Formula	Space group	Theory	Remark	ΔEf [eV atom⁻¹]
BeHg2MgTe4	I-4, no. 82	DFT-r2SCAN	-	-0.46
Rb2MgCdAs2	P-4m2, no. 115	PET-OMAD-S (machine-learned potential)	-	-0.54
Ti4CuGaN2	P-6m2, no. 187	optPBE-vdW	-	-1.11
Ti2CO	I41/amd, no. 141	DFT-HSE06	-	-1.87
β-NaFeO2-type MgSnN2	-	DFT-PBEsol	doubtful: two programs disagree under PBEsol	-0.44
Nb2PtSi2	Immm, no. 71	MS-PBEl	-	-0.74
BaCaPd4Zn4	Cmmm, no. 65	DFT-PBEsol	-	-0.47
Ti4Pt3Cu	Pmmm	optB88-vdW	doubtful: it includes the strain energy of another functional's geometry	-0.72
tetragonal SrNbO3	-	mBEEF	doubtful: it includes the strain energy of another functional's geometry	-3.07
Hg3STe2	Cmc21, no. 36	r2SCAN+rVV10	-	-0.18
AgSb2F12	P-1, no. 2	DFT-r2SCAN	doubtful: it includes the strain energy of another functional's geometry	-2.21
Ta2NbCN2	Imm2, no. 44	DFT-PBEsol	-	-0.99
Au3Al2GaSe6	C2/m	DFT-r2SCAN	-	-0.53
MnAg2	P4/nmm, no. 129	optB88-vdW	not the ground state	0.20
Ag2Ga2GeO6	C2/m, no. 12	DFT-r2SCAN	-	-1.48
ZnCdS2	I-42d	DFT-r2SCAN	-	-0.91